Calculated properties

* Ag2Ba4CoCuN2 (I4/mmm): r²SCAN+rVV10 ΔHf -0.34 eV atom⁻¹
* AgAl2CuSe4 (I-42m): HSE06 ΔHf -0.76 eV atom⁻¹
* Ba2GeSn (Amm2): PBEsol+D3(BJ) ΔHf -0.73 eV atom⁻¹
* Mg3Pt2Rh (P4/mmm): RPA@r²SCAN ΔHf -0.74 eV atom⁻¹